Computed values

orthorhombic Ti₃VAl₂ (space group Cmmm, No. 65) by DFT (r2SCAN) → free-carrier plasma frequency 1.96 eV, rms band velocity at the Fermi level 1.80 ×10⁵ m/s, ρλ 26.2 ×10⁻¹⁶ Ω m², ħω_p,min 1.63 eV, ωp,max 2.20 eV, electrical resistivity times electron mean free path (ρ·λ) for transport along the best axis 20.7 ×10⁻¹⁶ Ω m²
PbCl2-type barium chlorobromide by r2SCAN+rVV10 → hole effective mass along c 1.2 m_e, effective hole mass parallel to b 2.1 m_e, hole effective mass along [100] 3.5 m_e